PET-OMat-S+D3(BJ) (machine-learned potential) predicts that Ag2 Sc2 Se5 Sr2 Te1 (Cm) has an average volume per atom of 23.9 A^3/atom.
PBEsol predicts that Ti3GaN (P4/mbm) (remark: without LO-TO splitting) has a highest optical phonon frequency at Γ of 661 cm-1.
LDA gives Ag1 Ni2 Te3 (P-3m1) a density of states within about 0.4 eV of the Fermi energy of 0.408 states/eV per atom.
rVV10 gives Zn4TeSe3 (I4mm) a conduction-band effective mass of 0.30 m_e.
PBEsol gives neutral interstitial oxygen in α-UH2O4 (56-atom simulation cell) a calculated largest gap near E_F of 1.596 eV and a calculated ε(lowest unoccupied) − ε(highest occupied) of 1.596 eV.
HSE06 gives the Ba1 Pt2 Sb2 (110) surface (C2/m) (4.8 Å slab) a calculated E_gap of 0.00 eV. Experiment gives bulk Ba1 Pt2 Sb2 (monoclinic variant of CaBe2Ge2 type, C2/m) a band gap of 0 eV (a metal, no gap).
HSE06 gives neutral interstitial indium in Al2 In1 N4 Y1 (P3m1) (biaxially strained by +3% in the (0001) plane (ordered-cell indices), supercell of 32 atoms) a calculated largest gap near E_F of 0.542 eV and a calculated ε(lowest unoccupied) − ε(highest occupied) of 0.000 eV.
r²SCAN predicts that the Ga1 Mn1 Ni1 Ru1 (110) surface (F-43m) (6.2 Å slab) has a γ_surf of 2.01 J m⁻².
HSE06 predicts that Cd substituting for In in InSn (P-6m2) (1 in 18) (remark: doubtful) has a density of states within about 0.4 eV of the Fermi energy of 0.441 states/eV per atom.
PBEsol predicts that Ga2 S2 Te1 (Cc) has a calculated E_gap of 1.63 eV.
HSE06 gives the As2 S6 Sn3 (10-11) surface (P-3) (13.2 Å slab) a γ_surf of 0.00 J m⁻².
r²SCAN predicts that iridium incorporated on the rhodium sublattice (site 2 of 2) in P2 Rh2 Sr1 (P3221) (1 out of 12) has a lattice constant a of 6.730 angstrom, a c-axis length of 7.059 angstrom, a mean dopant-site bond length (CN = 4) of 2.298 angstrom and an atomic volume change ΔΩ/Ω_0 of -0.003 %.